Computed values

Task: estimate the PET-MAD-S 1.6 (machine-learned potential) result for Nb<sub>4</sub>As<sub>3</sub>P in C2, No. 5.
Answer: bulk modulus 159 GPa

Task: estimate the HSE06 hybrid DFT result for the (11-20) surface of Si2GeSn in R3m (4.1 Å film, hydrogen-capped).
Answer: computed smallest direct gap 2.777 eV